Compound & Case & Theory & Calculated bandgap [eV] \\
\hline
SnGeSeO$_3$ & nanosheet & DFT-HSE06 & 3.17 \\